DFT results

Mg2Zn2NiO5 (R-3m)
functional: r2SCAN+U
bulk modulus: 185 GPa